DFT results

Crystal & Space group & System & Theory & Remark & Result \\
\hline
strontium iron osmium oxide (Sr2FeOsO6) & #225 & - & DFT (PBE) & - & spin polarization near the Fermi level 41.56 %; largest on-site spin moment 3.648 Bohr magnetons \\
ordered Na0.75Li0.25S & #156 & biaxially strained by +2% in the (0001) plane, cell otherwise fixed & r2SCAN0 & doubtful: the k-points may have missed a band edge, or a crossing of bands & calculated energy gap 3.4 eV \\